Computed values

[r2SCAN] AlAs, substitutional Br impurity at the As site: net atomic charge of Br from Bader analysis, defect charge state +2 = -0.88 e, net atomic charge of Br from Bader analysis, defect charge state +1 = -0.88 e, net atomic charge of Br from Bader analysis, defect charge state 0 = -0.89 e
[r2SCAN+rVV10] atomic Cl adsorbed on bare C54-TiSi2(001), coverage of 0.64 × 10¹⁴ cm⁻² (remark: the clean slab may have lower forms; the thin slab distorts; the surface is metastable, as it has a lower form; a bond of the surface opens): deformation energy of the surface = 0.52 eV, adsorbate-slab interaction energy, excluding deformation energies = -4.74 eV, ΔE_c,nl on adsorption (nonlocal dispersion term) = -0.12 eV, change in zero-point energy upon adsorption = 0.03 eV, highest normal-mode wavenumber of the adsorbate in the harmonic approximation = 292 cm⁻¹
[CCSD(T)//ωB97X-D3(BJ)] electron-induced dipolar dissociation (DD) of an isolated Ga(OAc) molecule into Ga⁺ and [OAc]⁻ (remark: not checked against measurements): E_th (thermochemical, 0 K) = 7.49 eV
[r2SCAN+rVV10] β-Si3N4(0001) with 6.0 NH2 and 6.0 NH per nm², reaction N-SiH2I* + H → N-SiH2* + HI (ligand's removal by a hydrogen atom; following N-H* + SiH2I2 → N-SiH2I* + HI; the grafted Si is bonded to one NH of the surface), 1.50 nm² cell (remark: the saddle may be that of another motion; charges from the smooth valence density): QTAIM charge on the reacting Si atom at the transition state = 2.04 e, QTAIM charge on the reacting I atom at the transition state = 0.04 e, QTAIM charge on the reacting H atom at the transition state = -0.07 e
[LAK on r2SCAN geometries] amorphous In2O3, O atom (bonded to 3 In; 3.03 Å from the defect) at an O vacancy (charge +2; the missing O was bonded to 3 In; nearest metals In at 2.2 Å, In at 2.4 Å, In at 2.6 Å, In at 3.2 Å and In at 3.6 Å) (remark: such values missed their lab check; a learned potential made the glass): ¹⁷O quadrupolar coupling constant C_Q = 5.17 MHz
[detailed balance with unit sticking on r2SCAN+rVV10//rev-vdW-DF2] Al(CH₃)₂F* on Mo(111) (remark: the same calculation in rev-vdW-DF2 missed its lab check on binding energies): log10(k_des/s⁻¹) at 200 °C = -19.0, log10(k_des/s⁻¹) at 300 °C = -12.4, log10(k_des/s⁻¹) at 400 °C = -7.9
[r2SCAN] amorphous indium-zinc oxide (1:1 In:Zn), Zn atom (bonded to 4 O; 3.40 Å from the defect) at interstitial H (charge -1; as H on metal; nearest metals Zn at 1.7 Å, In at 1.8 Å, Zn at 2.7 Å, Zn at 2.8 Å and Zn at 2.8 Å) (remark: not checked against measurements; a learned potential made the glass; usually not the lowest form at this charge; without the cell's charged background, about 0.2 eV higher per unit of positive charge; with the core hole its sign may differ): initial-state Zn 1s core-level binding energy shift relative to the Zn average in the defect-free film = -0.03 eV, initial-state chemical shift of the Zn 1s XPS binding energy from the same atom's defect-free value = -0.26 eV
[LAK with a full core hole on r2SCAN geometries] amorphous InGaZnO₄ quenched at 3 K/ps, mean spectrum of 8 random O atoms, non-defective cell, melt-quench realization 4, spectrum broadened by 1 eV, photon energies calibrated using the experimental ZnO peak (remark: not checked against measurements; a learned potential made the glass): maximum cross section σ_max of the sole O K-edge absorption peak = 0.97 Mb
[harmonic transition-state theory on rev-vdW-DF2] SiCl₄* dissociation to SiCl₃* + Cl* at the (0001) surface of cobalt (remark: this method missed its lab check on barriers; DFT didn't follow the whole path): log₁₀ of the forward rate constant k_f (s⁻¹) at 200 °C = 8.2, log₁₀ of the forward rate constant k_f (s⁻¹) at 300 °C = 9.0, log₁₀ of the forward rate constant k_f (s⁻¹) at 400 °C = 9.6, lg(k_rev/s⁻¹) at 300 °C, site-normalised, unit coverages = -6.4, log10 of the reactive sticking coefficient at 300 °C = -3.3
[HSE06] host Al-O bond close to the interface of an amorphous Al₂O₃ film on amorphous InGaZn₄O₇, 0.9 Å into the amorphous Al2O3 from interface 1, total charge 0, reaction: Al-O + H2 → Al-H + H-O (remark: one path at one site in one model; the reactants have a lower arrangement; not checked against measurements): initial-state energy relative to the isolated neutral site and gas-phase H₂ = 1.14 eV
[a collision-limit estimate on ωB97M(2)//PBE0-D3(BJ)] gas-phase reaction SnF4(NMe3) → SnF4 + NMe3 (remark: not checked against measurements): log₁₀ of the upper-bound high-pressure-limit rate coefficient in s⁻¹ at 200 °C = 2.9, log₁₀ of the upper-bound high-pressure-limit rate coefficient in s⁻¹ at 300 °C = 5.6, log₁₀ of the upper-bound high-pressure-limit rate coefficient in s⁻¹ at 400 °C = 7.5
[r2SCAN] non-crystalline In–Ga–Zn oxide with [In]:[Ga]:[Zn] = 4:2:3, In atom (bonded to 6 O; 3.96 Å from the defect) at an O vacancy holding one H (charge +1; as H on metal; the missing O was bonded to 1 In, 1 Ga and 1 Zn; nearest metals Ga at 1.8 Å, In at 2.1 Å, Zn at 2.4 Å, In at 3.2 Å and Zn at 3.3 Å) (remark: not checked against measurements; a learned potential made the glass; without the cell's charged background, about 0.2 eV higher per unit of positive charge; with the core hole its sign may differ): initial-state In 1s core-level binding energy shift relative to the In average in the defect-free film = -0.25 eV, initial-state chemical shift of the In 1s XPS binding energy from the same atom's defect-free value = 0.14 eV
[r2SCAN+rVV10] bare m-HfO₂(1̄11), band of the skeletal bend at N bonded to two C and two Hf (mixed with the rock of CH3 bonded to N; the higher in wavenumber of 2 such; one mode per cell) at the reacting site after the step SiMe3(NMe2) → SiMe3* + NMe2*, A_cell = 1.3 nm² (remark: such values missed their lab check in r2SCAN+rVV10; the product may have lower forms): harmonic vibrational frequency = 545 cm⁻¹, harmonic frequency with H replaced by D = 464 cm⁻¹
[RPBE-D3//r2SCAN+rVV10] hydroxylated α-Al₂O₃(0001) (15.3 bridging OH per nm²) with adsorbed BiCl₃, non-dissociative adsorption, θ = 0.73 nm⁻² (remark: not checked against measurements): energy of adsorption, negative when adsorption is favorable = -1.85 eV
[rev-vdW-DF2] BH/Pt(111), lateral cell area: 1.29 nm² (remark: the surface itself rearranges): Φ at 17.1 adsorbates per nm² = 5.09 eV, q_Bader per adsorbate (average, 17.1 nm⁻²) = 0.36 e
[transition-state theory on ωB97M-V//r2SCAN+rVV10] silicon (100)-(2×1) with a single hydrogen on each dimer atom, etch step (*Si)2SiF2 + HF(g) + NH3(g) → (*Si)SiF3 + *SiH + NH3(g) (HF breaking the Si-Si back bond, with NH3 as the proton's relay; once the site has reacted with 1 HF), A = 1.18 nm² per surface cell (remark: r2SCAN+rVV10 missed its lab check on barriers): log10 of the kinetic constant in s⁻¹ for the adsorbed molecule passing over the barrier at 25 °C = 1.4, log10 of the kinetic constant in s⁻¹ for the adsorbed molecule passing over the barrier at 250 °C = 5.8, log10 of the kinetic constant in s⁻¹ for the adsorbed molecule passing over the barrier at 600 °C = 8.2
[DD-RSH-CAM] 2H-WS2 (P63/mmc), interstitial Na (remark: a lower state may be missing; this method missed its lab check): maximum stable charge state, q_max = 1 e, lowest stable charge state = 0.00 e
[HSE06 ΔSCF on r2SCAN+rVV10 geometries] amorphous SiO2 with 4.1 OH per nm², N atom (in a molecule with no bond to the surface; bonded to 3 C; accepting an H bond from O) of intact adsorbed NEt3, coverage 0.69 per nm² (remark: not checked against measurements; one small patch, and a learned potential made the glass; the surface is metastable, as it has a lower form; at best metastable, as a reacted form is lower): core-level N 1s binding-energy shift (relative to N bonded to 3 C in gaseous NEt3) = 0.66 eV
[transition-state theory on RPBE//r2SCAN+rVV10] otherwise H-passivated Ge(001)-2×1 surface, reaction SiCl4(g) → SiCl3* + Cl* (dissociative adsorption) at the two atoms of one dimer (bare Ge and bare Ge), lateral cell area of 2.56 nm² (remark: r2SCAN+rVV10 missed its lab check on barriers): log10(rate/s⁻¹) per free site from the gas at 1 Torr, 300 °C = -6.7, log10(rate/s⁻¹) per free site from the gas at 1 Torr, 400 °C = -5.5, log10(rate/s⁻¹) per free site from the gas at 1 Torr, 500 °C = -4.5
[DD-PBE0 on HSE06 geometries] aluminium nitride (AlN), H-H pair (Hᵢ–Hᵢ), charge -1, spin 1/2, about C3v symmetry, nucleus: Al with 4 N at 1.87 to 1.90 Å, 3.67 Å from the atom with the most spin, mean of 3 alike (remark: this charge is never the stable one; the isotropic part lacks core polarization): isotropic hyperfine parameter a for ²⁷Al = 3.63 MHz, ²⁷Al dipolar hyperfine coupling b (A_∥ = a_iso + 2b) = 0.43 MHz
[scalar-relativistic LDA] He–Zr pair (neutral atoms, isolated), lowest-lying state found, measured from the free-atom dissociation limit (remark: not checked against measurements): V(r = 0.3 Å) = 723.6 eV, V(r = 0.35 Å) = 521.2 eV, V(r = 0.4 Å) = 381.9 eV, V(r = 0.45 Å) = 282.6 eV, V(r = 0.5 Å) = 211.3 eV, V(r = 0.6 Å) = 122.1 eV
[RPBE] LaPd₂Si₂ (#139) (remark: not checked against measurements): ρ₀λ product along a (constant mean free path approximation) = 15.8 ×10⁻¹⁶ Ω m², (ρ₀λ)_c, constant mean free path = 8.66 ×10⁻¹⁶ Ω m², ρλ averaged over directions at constant λ = 12.4 ×10⁻¹⁶ Ω m²
[B3LYP-D4/C-PCM] second intermediate in the aqueous cleavage of the Si-O bond of Si(NH2)2(OH)-OSiH3 (a cluster model of silicon oxynitride) by H3PO4, 3 further explicit waters, etchant at 1 mol/L, associative path; at this point: adduct: internuclear distance of the scissile Si–O bond to the leaving group = 1.637 Å
[PBE0-D3(BJ)//ωB97X-D3(BJ)] gaseous RhMeCl2, name: dichloro(methyl)rhodium (remark: not checked against measurements): VDE of the anion = 3.32 eV